Computed values

Crystal, Theory, Result
P63/mcm Ta5N6(0001) on P-3m1 SrMg2As2(0001), r2SCAN+rVV10, minimum interfacial distance 2.07 angstrom; interfacial dipole 1.04 eV
film of LaH2(111) [Fm-3m] on AlGaN2(010) [Pmc2_1] [wurtzite (10-10)], r2SCAN+rVV10, minimum interfacial distance 1.67 angstrom; interfacial dipole -1.55 eV
film of TiIr3(110) [Pm-3m] on SrBi2O4(100) [C2/m], r2SCAN+rVV10, minimum interfacial distance 1.99 angstrom; interfacial dipole 2.26 eV
film of Mg(0001) [P6_3/mmc] on RuGa2(001) [Fddd], r2SCAN+rVV10, minimum interfacial distance 2.66 angstrom; interfacial dipole -0.535 eV
"film of Ir(111) [Fm-3m] on Ca2PI(0001) [R-3m], fit 2", r2SCAN+rVV10, minimum interfacial distance 2.59 angstrom; interfacial dipole 1.09 eV
film of TaSi2(10-10) [P6_422] on BAsO4(100) [I-4], r2SCAN+rVV10, minimum interfacial distance 1.66 angstrom; interfacial dipole -3.03 eV
P-3m1 CaCd2P2(0001) on Fd-3m Si(111), r2SCAN+rVV10, minimum interfacial distance 2.32 angstrom
Fm-3m TiN(100) on Fm-3m Rb2Te(111), r2SCAN+rVV10, minimum interfacial distance 3.04 angstrom; interfacial dipole 1.52 eV
Fm-3m TiN(100) on Fm-3m Li3Sb(100), r2SCAN+rVV10, minimum interfacial distance 1.96 angstrom; interfacial dipole 0.432 eV
Fm-3m CaTe(100) on Fd-3m Si(111), r2SCAN+rVV10, minimum interfacial distance 2.70 angstrom
film of Ti2GaC(0001) [P6_3/mmc] on BeO(0001)A [P6_3mc], r2SCAN+rVV10, minimum interfacial distance 2.04 angstrom; interfacial dipole 0.135 eV
film of CrSi2(10-10) [P6_222] on Sb2S3(100) [Pnma], r2SCAN+rVV10, minimum interfacial distance 2.25 angstrom
film of Hf5Si3(10-10) [P6_3/mcm] on GaN(11-20) [P6_3mc], r2SCAN+rVV10, minimum interfacial distance 2.09 angstrom; interfacial dipole -0.681 eV
"film of TaN(10-11) [P-6m2] on BaSe3(100) [P-42_1m], fit 4", r2SCAN+rVV10, minimum interfacial distance 2.39 angstrom; interfacial dipole -1.32 eV
Pm-3n Nb3Te(110) on C2/c SrAl4O7(001), r2SCAN+rVV10, minimum interfacial distance 2.04 angstrom; interfacial dipole 0.0578 eV
"film of MoSi2(001) [I4/mmm] on La2O2Te(101) [I4/mmm], fit 2", r2SCAN+rVV10, minimum interfacial distance 2.57 angstrom; interfacial dipole 1.94 eV
film of YbIn(111) [Pm-3m] on BaAl2O4(0001) [P6_322], r2SCAN+rVV10, minimum interfacial distance 2.44 angstrom; interfacial dipole 0.540 eV
film of ThTe(111) [Pm-3m] on TiO2(101) [P4_2/mnm], r2SCAN+rVV10, minimum interfacial distance 2.17 angstrom; interfacial dipole -1.78 eV
"film of MoO2(100) [P4_2/mnm] on GeSb2Te4(0001) [R-3m], fit 2", r2SCAN+rVV10, minimum interfacial distance 3.03 angstrom; interfacial dipole 0.574 eV
film of Ni3P(100) [I-4] on CuPN2(101) [I-42d], r2SCAN+rVV10, minimum interfacial distance 1.87 angstrom; interfacial dipole -0.278 eV
Im-3m V(100) on I-42d MgSiAs2(001), r2SCAN+rVV10, minimum interfacial distance 2.45 angstrom; interfacial dipole -0.860 eV
film of FePd(101) [P4/mmm] on TiO2(101) [P4_2/mnm], r2SCAN+rVV10, minimum interfacial distance 2.05 angstrom; interfacial dipole 0.0522 eV
film of ZrAl3(001) [I4/mmm] on BeSe(110) [F-43m], r2SCAN+rVV10, minimum interfacial distance 2.56 angstrom; interfacial dipole -0.110 eV
film of NiSb(10-10) [P6_3/mmc] on AlSb(110) [F-43m], r2SCAN+rVV10, minimum interfacial distance 2.53 angstrom; interfacial dipole 0.252 eV